{"formula": "interstitial H near the interface of pseudomorphic Ge on Si(001)", "case": "0.0 Å into the Si from interface 1, bonded to 1 Ge + 1 Si at charge +1, bonded to 1 Si at charge -1", "xc": "HSE06 hybrid DFT", "remark": "one site in one model; this method missed its lab check", "isotropic hyperfine coupling constant A_iso of the 73Ge nucleus with the most spin density, charge state 0 [MHz]": -45.0}
{"formula": "S on Si's site with added H near the interface of SiO2 on Si0.75Ge0.25(001) strained to Si", "case": "depth in Si0.75Ge0.25 = 3.9 Å, relative to interface 1", "xc": "HSE06 hybrid DFT", "remark": "one site in one model; this method missed its lab check", "isotropic hyperfine coupling constant A_iso of the 73Ge nucleus with the most spin density, charge state 0 [MHz]": -207.9}
{"formula": "B on Si's site with added H near the interface of pseudomorphic Si0.75Ge0.25 on Si(001)", "case": "depth in Si0.75Ge0.25 = 3.4 Å, relative to interface 1", "xc": "HSE06 hybrid DFT", "remark": "one site in one model; the passivant doesn't stay bonded at the defect; its rebonding leaves an atom further out short of a bond; this method missed its lab check", "isotropic hyperfine coupling constant A_iso of the 73Ge nucleus with the most spin density, charge state -1 [MHz]": -114.1}
{"formula": "a Si vacancy near the interface of SiO2 on relaxed Si0.5Ge0.5(001)", "case": "0.8 Å into the Si0.5Ge0.5 from interface 2, at a site bonded to 1 Ge + 2 O + 1 Si", "xc": "HSE06 hybrid DFT", "remark": "one site in one model; this method missed its lab check", "isotropic hyperfine coupling constant A_iso of the 73Ge nucleus with the most spin density, charge state +1 [MHz]": -133.1}
{"formula": "single Ge vacancy in the near-interface region of HfO2 on (001)-oriented Ge", "case": "at a depth of 7.5 Å in the Ge from interface 1, between its upper (001) surface and HfO2, site bound to 4 Ge", "xc": "HSE06 hybrid DFT", "remark": "one site in one model; this method missed its lab check", "isotropic hyperfine coupling constant A_iso of the 73Ge nucleus with the most spin density, charge state -3 [MHz]": -172.2}